First-principles data

Mn2Pb2O7(111) surface in Fd-3m by r2SCAN => surface energy 0.7 J/m2
TcZnHg7Mg7Se8S8 in Pm by r²SCAN+rVV10 => computed band gap 0.0 eV
Pt8Ta3Ti(010) surface in Amm2 by r2SCAN => work function 5.3 eV
Cs4NiPtAs4 in Pnnm, (100) surface by the study of adsorption in HSE06 (starting from r²SCAN's structures) => adsorption energy of CO by HSE06 -0.49 eV
Pt2PdY(111) surface in P4/mmm by the study of adsorption in HSE06+D4 (starting from r²SCAN's structures) => adsorption energy of O by HSE06+D4 0.49 eV
IrAl5Ga2O12(01-1) surface in P-1 by r2SCAN => surface energy 1.5 J/m2
corundum-type Nb2Mg4O9 by r2SCAN => net magnetic moment 0.0 μB/atom
Be2Ge2AsP3 in Pc by r2SCAN => volume 18 Å³/atom